DFT results

otherwise clean GaP(110) surface, reaction Ga(CH3)2* → GaCH3* + CH3(g) (desorption of a radical) at a surface P atom, lateral cell area of 1.25 nm² by r2SCAN+rVV10 (remark: not checked against measurements) -> desorption energy 2.61 eV
diamond (110) face with all other surface sites capped by H atoms, reaction SiH3* → SiH3(g) (desorption of a radical) at a surface C atom, H bonded to a neighbouring C, A = 1.07 nm² per cell by RPBE//r2SCAN+rVV10 (remark: not checked against measurements) -> desorption energy 1.96 eV
otherwise clean GaP(110) surface, reaction Cl* → Cl(g) (desorption of a radical) at a surface Ga atom, nothing adsorbed on one neighboring P, simulation cell of 1.25 nm² by r2SCAN+rVV10 (remark: not checked against measurements) -> desorption energy 2.59 eV
otherwise clean InAs(111)B-2×2, reaction H* → H(g) (desorption of a radical) at a surface As adatom, nothing adsorbed on one neighboring As, simulation cell of 1.92 nm² by HSE06-D3(BJ)//r2SCAN+rVV10 (remark: not checked against measurements; includes a rearrangement of the surface; the surface rearranged as it relaxed) -> desorption energy 1.27 eV